Computed values

Crystal	Case	Method	Remark	Result
clean Al(100) surface after uptake of 0.8 F atoms/nm²	1.27 nm² surface cell	rev-vdW-DF2//r2SCAN+rVV10	r2SCAN+rVV10 missed its lab check on level shifts	φ 4.45 eV; work function change relative to the unmodified surface 0.01 eV
an adlayer of N(CH3)2 on Mo/Si-terminated tetragonal MoSi2(110)	1.25 nm² cell	rev-vdW-DF2	the surface itself rearranges; a forced packing, past saturation	eΦ at an adsorbate coverage of 7.2 per nm² 3.10 eV; mean atoms-in-molecules (Bader) net charge per adsorbate at 7.2 per square nanometre -0.62 e